Compound & Functional & Remark & Result \\
\hline
Pt$_{3}$Ca/a-ZrO$_{2}$ & r²SCAN & a learned potential made the glass; this method failed a lab check: effective work function on HfO₂ & effective metal work function 4.131 eV \\
crystalline Ti3AlN4 on amorphous HfSiO4 with 4.5 O/nm² between them & r²SCAN & a learned potential made the glass; this method failed its lab check & effective metal work function 5.039 eV \\
crystalline ZrAlN$_{2}$/a-HfO$_{2}$, with 7 O/nm² at the interface & r²SCAN & a learned potential made the glass; this method failed its lab check & effective metal work function 5.585 eV \\
Au$_{3}$Ga/a-SiO$_{2}$ & r²SCAN & a learned potential made the glass & effective metal work function 4.447 eV; metal work function after separation from the dielectric 4.720 eV; work of adhesion W$_{ad}$ for rigid separation 0.176 J/m^2 \\
Re$_{3}$Ru/a-SiO$_{2}$ & r²SCAN & a learned potential made the glass & effective metal work function 4.268 eV; metal work function after separation from the dielectric 4.446 eV; work of adhesion W$_{ad}$ for rigid separation 1.010 J/m^2 \\
CoY/a-SiO$_{2}$ & r²SCAN & a learned potential made the glass & effective metal work function 3.057 eV; metal work function after separation from the dielectric 2.857 eV \\
crystalline Be on amorphous ZrO2 with 4.5 O/nm² between them & r²SCAN & a learned potential made the glass; this method failed its lab check & effective metal work function 3.666 eV \\
crystalline VWN$_{2}$/a-HfO$_{2}$, with 2 O/nm² at the interface & r²SCAN & a learned potential made the glass; this method failed its lab check & effective metal work function 4.400 eV \\
largely disordered La$_{3}$Mg/a-ZrO$_{2}$ & r²SCAN & a learned potential made the glass; this method failed its lab check & effective metal work function 3.378 eV \\
crystalline Ti$_{3}$WC$_{4}$/a-ZrO$_{2}$, with 7 O/nm² at the interface & r²SCAN & a learned potential made the glass; this method failed its lab check & effective metal work function 4.008 eV \\
In on amorphous HfSiO4 & r²SCAN & a learned potential made the glass; this method failed a lab check: effective work function on HfO₂ & effective metal work function 4.242 eV \\
crystalline Mo3YC4 on amorphous ZrO2 & r²SCAN & a learned potential made the glass; this method failed its lab check & effective metal work function 3.655 eV \\
crystalline TaTiN2 on amorphous HfSiO4 with 7 O/nm² between them & r²SCAN & a learned potential made the glass; this method failed its lab check & effective metal work function 5.237 eV \\
largely disordered BeIr/a-Al$_{2}$O$_{3}$, with 4.5 O/nm² at the interface & r²SCAN & a learned potential made the glass; this method failed its lab check & effective metal work function 4.550 eV \\
largely disordered AlTl/a-HfO$_{2}$, with 4.5 O/nm² at the interface & r²SCAN & a learned potential made the glass; this method failed its lab check & effective metal work function 3.731 eV \\
crystalline MoTiN$_{2}$/a-ZrO$_{2}$, with 4.5 O/nm² at the interface & r²SCAN & a learned potential made the glass; this method failed its lab check & effective metal work function 5.085 eV \\